DFT results

CaMoO4 (I41/a), Ta substituting for Mo, 10% Ta / PBE (remark: doubtful) / net spin magnetisation per cell: 0.000 μ_B / largest atomic spin magnetic moment: 0.000 μ_B
La2O3 (P-3m1, No. 164), La_i⁰ defect, biaxial ε_∥ = -1% on (0001), 30 atoms/cell / revPBE+D3(BJ) (remark: doubtful: the moment doesn't fit the electron count, so bands are partly filled on this k-mesh) / net spin magnetisation per cell: 0.620 μ_B / largest atomic spin magnetic moment: 0.053 μ_B
Mg5ZnO6 (P31m, No. 157), V_Mg⁰ defect (site 2 of 2), 36-atom supercell / PBE / net spin magnetisation per cell: 2 μ_B / largest atomic spin magnetic moment: 0.215 μ_B
ordered NaBr0.75Cl0.25 (Pm-3m, No. 221), Te_Br defect, 16.7% Te doping / rVV10 / net spin magnetisation per cell: 1 μ_B / largest atomic spin magnetic moment: 0.391 μ_B